crystal & symmetry & method & atomic volume [Å³ per atom] \\
\hline
VMoB2 & Amm2 & r2SCAN+rVV10 & 9.6 \\